Computed values

When zinc-blende MgSe (space group F-43m) (+2.25% shear strain between [001] and [110]) is calculated with hybrid DFT (HSE06), the calculated smallest direct gap is 3.529 eV, the hole mass (harmonic mean over directions) is 0.532 m_e, the energy relative to the unstrained cell is 1.062 meV/atom and the shear stress is 0.573 GPa. As measured, unstrained MgSe (zinc blende, F-43m) has a band gap of 4.05 eV (300 K). When Cs2NaIrO6 (space group Fm-3m) is calculated with hybrid DFT (HSE06), the calculated smallest direct gap is 1.465 eV. We ran hybrid DFT (HSE06) on LiTaRhTl (space group F-43m) and found that its calculated smallest direct gap is 1.806 eV and its hole mass (harmonic mean over directions) is 0.445 m_e. We ran GLLB-SC on BeCd6S7 (space group R3) and found that its calculated smallest direct gap is 2.721 eV. We ran hybrid DFT (HSE06) on AgAuCdSiSe4 (space group I-4) and found that its calculated smallest direct gap is 0.988 eV. When CsLi2I3 (space group P-4m2) is calculated with hybrid DFT (HSE06), the calculated smallest direct gap is 5.035 eV, the shear modulus (Hill average) is 6.50 GPa, the Young's modulus (Hill average) is 16.79 GPa, the elastic constant C11 is 23.92 GPa, the elastic constant C12 is 6.06 GPa and the elastic constant C13 is 10.51 GPa. When wurtzite-derived Mg2PN3 (uniaxially strained by +2.4% along [010]) is calculated with RS-DDH, the calculated smallest direct gap is 6.343 eV. We ran hybrid DFT (HSE06) on monoclinic AgCNS ((100) biaxial strain, ε∥ = -1.5%, ε⊥ = 0) and found that its calculated smallest direct gap is 3.752 eV. When CsRbAg6Te4 (space group C2/m) is calculated with hybrid DFT (HSE06), the calculated smallest direct gap is 2.964 eV and the hole mass (harmonic mean over directions) is 0.644 m_e. When C6H2B2Cl2Se4 (space group P-1) (P = 2 GPa) is calculated with HSE06+D3, the calculated smallest direct gap is 3.795 eV. We ran hybrid DFT (HSE06) on ScSb3Se6 (space group R-3m) and found that its calculated smallest direct gap is 0.377 eV. We ran hybrid DFT (HSE06) on NaAlSnPbO6 (space group R3) and found that its calculated smallest direct gap is 2.503 eV. We ran GW (G₀W₀@r2SCAN) on Ga2SeS (space group P2/m) and found that its calculated smallest direct gap is 2.732 eV. When Cd2Mg5S4Se3 (space group R3m) is calculated with MS1, the calculated smallest direct gap is 1.893 eV. When Mg2Hg3SeSTe3 (space group C2221) is calculated with GW (G₀W₀@r2SCAN), the calculated smallest direct gap is 0.982 eV. We ran hybrid DFT (HSE06) on Lu3CuO6 (space group P-1) (+3% strain along [010], no Poisson relaxation) and found that its calculated smallest direct gap is 2.075 eV.